DFT results

1. non-crystalline In–Ga–Zn oxide with [In]:[Ga]:[Zn] = 2:1:1, In atom (bonded to 6 O; 3.76 Å from the defect) at an O vacancy (charge +2; the missing O was bonded to 1 In, 1 Ga and 1 Zn; nearest metals Ga at 2.1 Å, Zn at 2.1 Å, In at 2.3 Å, In at 3.7 Å and In at 3.8 Å): r2SCAN (remark: not checked against measurements; a learned potential made the glass; without the cell's charged background, about 0.2 eV higher per unit of positive charge; with the core hole its sign may differ) initial-state contribution to the In 1s binding energy shift from the average over In atoms in the defect-free film -0.12 eV, In 1s binding energy shift in the initial-state approximation, relative to the same atom without the defect 0.09 eV
2. amorphous In2O3, In atom (bonded to 5 O; to 6 O without the defect; 3.51 Å from the defect) at an O vacancy holding one H (charge +1; as H on metal; the missing O was bonded to 4 In; nearest metals In at 1.8 Å, In at 2.6 Å, In at 2.6 Å, In at 3.6 Å and In at 3.6 Å): r2SCAN (remark: not checked against measurements; a learned potential made the glass; includes a lasting rearrangement of the glass; without the cell's charged background, about 0.2 eV higher per unit of positive charge; with the core hole its sign may differ) initial-state contribution to the In 1s binding energy shift from the average over In atoms in the defect-free film -0.08 eV, In 1s binding energy shift in the initial-state approximation, relative to the same atom without the defect -0.23 eV
3. amorphous InGaZnO4 of low density (5.53 g/cm³), In atom (bonded to 6 O; 3.96 Å from the defect) at an O vacancy (charge 0; the missing O was bonded to 2 In and 1 Ga; nearest metals Ga at 1.8 Å, In at 1.8 Å, In at 2.7 Å, Ga at 2.9 Å and Zn at 3.3 Å): r2SCAN (remark: not checked against measurements; a learned potential made the glass; with the core hole its sign may differ) initial-state contribution to the In 1s binding energy shift from the average over In atoms in the defect-free film -0.33 eV, In 1s binding energy shift in the initial-state approximation, relative to the same atom without the defect 0.06 eV
4. non-crystalline In–Ga–Zn oxide with [In]:[Ga]:[Zn] = 2:2:1, In atom (neighbours O at 2.04, 2.11, 2.14, 2.14 and 2.33 Å; nearest metal Ga at 2.90 Å), melt-quench model no. 6, without defects: r2SCAN (remark: not checked against measurements; a learned potential made the glass) initial-state contribution to the In 1s binding energy shift from the average over In atoms in the defect-free film 0.01 eV
5. amorphous In-Ga-Zn oxide (In:Ga:Zn = 5:1:3), In atom (bonded to 6 O; 3.61 Å from the defect) at an O vacancy (charge +2; the missing O was bonded to 3 In and 1 Zn; nearest metals Zn at 2.1 Å, In at 2.5 Å, In at 2.8 Å, In at 2.9 Å and Zn at 3.2 Å): r2SCAN (remark: not checked against measurements; a learned potential made the glass; includes a lasting rearrangement of the glass; without the cell's charged background, about 0.2 eV higher per unit of positive charge; with the core hole its sign may differ) initial-state contribution to the In 1s binding energy shift from the average over In atoms in the defect-free film 0.17 eV, In 1s binding energy shift in the initial-state approximation, relative to the same atom without the defect 0.17 eV
6. non-crystalline In–Ga–Zn oxide with [In]:[Ga]:[Zn] = 4:1:1, In atom (with a share of the trapped electrons; neighbours O at 2.08, 2.10 and 2.15 Å; nearest metal In at 2.86 Å; 1.48 Å from the defect) at an O vacancy (charge 0; the missing O was bonded to 3 In; nearest metals In at 1.5 Å, In at 1.9 Å, In at 2.9 Å, In at 3.5 Å and In at 3.7 Å): r2SCAN (remark: not checked against measurements; a learned potential made the glass; the structure isn't a minimum in HSE06; with the core hole its sign may differ) initial-state contribution to the In 1s binding energy shift from the average over In atoms in the defect-free film 0.14 eV, In 1s binding energy shift in the initial-state approximation, relative to the same atom without the defect 0.56 eV
7. non-crystalline In–Ga–Zn oxide with [In]:[Ga]:[Zn] = 3:1:2, In atom (bonded to 5 O; 3.55 Å from the defect) at interstitial H (charge +1; as a hydroxyl; nearest metals Zn at 2.3 Å, Zn at 2.3 Å, In at 2.6 Å, In at 2.9 Å and In at 3.0 Å): r2SCAN (remark: not checked against measurements; a learned potential made the glass; without the cell's charged background, about 0.2 eV higher per unit of positive charge; with the core hole its sign may differ) initial-state contribution to the In 1s binding energy shift from the average over In atoms in the defect-free film 0.29 eV, In 1s binding energy shift in the initial-state approximation, relative to the same atom without the defect 0.23 eV
8. non-crystalline In–Ga–Zn oxide with [In]:[Ga]:[Zn] = 4:2:3, In atom (bonded to 5 O; 3.15 Å from the defect) at an O vacancy holding one H (charge +1; as H on metal; the missing O was bonded to 2 In and 1 Ga; nearest metals Ga at 1.6 Å, In at 2.1 Å, In at 2.9 Å, In at 3.1 Å and Ga at 3.2 Å): r2SCAN (remark: not checked against measurements; a learned potential made the glass; without the cell's charged background, about 0.2 eV higher per unit of positive charge; with the core hole its sign may differ) initial-state contribution to the In 1s binding energy shift from the average over In atoms in the defect-free film -0.10 eV, In 1s binding energy shift in the initial-state approximation, relative to the same atom without the defect -0.27 eV
9. non-crystalline In–Ga–Zn oxide with [In]:[Ga]:[Zn] = 5:1:6, In atom (bonded to 6 O; to 5 O without the defect; 2.95 Å from the defect) at an O vacancy (charge +2; the missing O was bonded to 3 In and 1 Zn; nearest metals In at 2.4 Å, In at 2.5 Å, Zn at 2.7 Å, In at 2.9 Å and Zn at 3.1 Å): r2SCAN (remark: not checked against measurements; a learned potential made the glass; without the cell's charged background, about 0.2 eV higher per unit of positive charge; with the core hole its sign may differ) initial-state contribution to the In 1s binding energy shift from the average over In atoms in the defect-free film 0.02 eV, In 1s binding energy shift in the initial-state approximation, relative to the same atom without the defect -0.01 eV
10. amorphous In-Ga-Zn oxide (In:Ga:Zn = 1:2:1), In atom (bonded to 5 O; 3.01 Å from the defect) at an O vacancy holding two H (charge 0; as two H on metals; the missing O was bonded to 1 Ga and 3 Zn; nearest metals Zn at 1.7 Å, Zn at 1.9 Å, Zn at 1.9 Å, Ga at 2.4 Å and In at 3.5 Å): r2SCAN (remark: not checked against measurements; a learned potential made the glass; includes a lasting rearrangement of the glass; with the core hole its sign may differ) initial-state contribution to the In 1s binding energy shift from the average over In atoms in the defect-free film 0.02 eV, In 1s binding energy shift in the initial-state approximation, relative to the same atom without the defect 0.07 eV
11. amorphous In-Ga-Zn oxide (In:Ga:Zn = 1:1:2), In atom (bonded to 5 O; 3.50 Å from the defect) at interstitial H (charge -1; as a hydroxyl; nearest metals Zn at 2.4 Å, Zn at 2.5 Å, In at 2.7 Å, Zn at 2.8 Å and Zn at 3.3 Å): r2SCAN (remark: not checked against measurements; a learned potential made the glass; metals trap two of the electrons, and in HSE06 such forms are almost never as stable as charge +1; includes a lasting rearrangement of the glass; without the cell's charged background, about 0.2 eV higher per unit of positive charge; with the core hole its sign may differ) initial-state contribution to the In 1s binding energy shift from the average over In atoms in the defect-free film 0.16 eV, In 1s binding energy shift in the initial-state approximation, relative to the same atom without the defect 0.05 eV
12. amorphous indium gallium oxide with an atomic In:Ga ratio of 2:1, In atom (bonded to 6 O; 3.64 Å from the defect) at an O vacancy (charge +2; the missing O was bonded to 2 In and 2 Ga; nearest metals Ga at 2.2 Å, In at 2.6 Å, In at 2.7 Å, Ga at 2.7 Å and Ga at 3.4 Å): r2SCAN (remark: not checked against measurements; a learned potential made the glass; without the cell's charged background, about 0.2 eV higher per unit of positive charge; with the core hole its sign may differ) initial-state contribution to the In 1s binding energy shift from the average over In atoms in the defect-free film 0.20 eV, In 1s binding energy shift in the initial-state approximation, relative to the same atom without the defect 0.06 eV
13. amorphous indium zinc oxide with an atomic In:Zn ratio of 1:1, In atom (with a share of the trapped electrons; neighbours O at 2.16, 2.17 and 2.25 Å; nearest metal In at 2.93 Å; 4.36 Å from the defect) at interstitial H (charge -1; as a hydroxyl; nearest metals Zn at 2.5 Å, In at 2.6 Å, In at 2.7 Å, Zn at 2.8 Å and In at 2.8 Å): r2SCAN (remark: not checked against measurements; a learned potential made the glass; it may ionize in a larger cell; metals trap two of the electrons, and in HSE06 such forms are almost never as stable as charge +1; includes a lasting rearrangement of the glass; without the cell's charged background, about 0.2 eV higher per unit of positive charge; with the core hole its sign may differ) initial-state contribution to the In 1s binding energy shift from the average over In atoms in the defect-free film 0.24 eV, In 1s binding energy shift in the initial-state approximation, relative to the same atom without the defect -0.07 eV
14. amorphous In-Zn oxide (In:Zn = 2:1), In atom (neighbours O at 2.04, 2.11, 2.21 and 2.36 Å; H at 1.82 Å; nearest metal Zn at 3.10 Å; 1.82 Å from the defect) at interstitial H (charge -1; as H on metal; nearest metals In at 1.8 Å, In at 2.1 Å, In at 2.7 Å, Zn at 3.1 Å and Zn at 3.4 Å): r2SCAN (remark: not checked against measurements; a learned potential made the glass; usually not the lowest form at this charge; without the cell's charged background, about 0.2 eV higher per unit of positive charge; with the core hole its sign may differ) initial-state contribution to the In 1s binding energy shift from the average over In atoms in the defect-free film 0.45 eV, In 1s binding energy shift in the initial-state approximation, relative to the same atom without the defect 0.03 eV
15. non-crystalline In–Ga–Zn oxide with [In]:[Ga]:[Zn] = 3:1:1, In atom (bonded to 6 O; to 5 O without the defect; 3.78 Å from the defect) at an O vacancy (charge +2; the missing O was bonded to 2 In, 1 Ga and 1 Zn; nearest metals Zn at 2.1 Å, In at 2.4 Å, Ga at 2.5 Å, In at 2.7 Å and Zn at 3.3 Å): r2SCAN (remark: not checked against measurements; a learned potential made the glass; includes a lasting rearrangement of the glass; without the cell's charged background, about 0.2 eV higher per unit of positive charge; with the core hole its sign may differ) initial-state contribution to the In 1s binding energy shift from the average over In atoms in the defect-free film -0.01 eV, In 1s binding energy shift in the initial-state approximation, relative to the same atom without the defect 0.17 eV
16. non-crystalline In–Ga–Zn oxide with [In]:[Ga]:[Zn] = 2:1:2, In atom (bonded to 6 O; 3.74 Å from the defect) at an O vacancy (charge +2; the missing O was bonded to 3 In and 1 Zn; nearest metals In at 2.1 Å, Zn at 2.1 Å, In at 2.3 Å, In at 2.7 Å and In at 3.3 Å): r2SCAN (remark: not checked against measurements; a learned potential made the glass; without the cell's charged background, about 0.2 eV higher per unit of positive charge; with the core hole its sign may differ) initial-state contribution to the In 1s binding energy shift from the average over In atoms in the defect-free film 0.13 eV, In 1s binding energy shift in the initial-state approximation, relative to the same atom without the defect 0.20 eV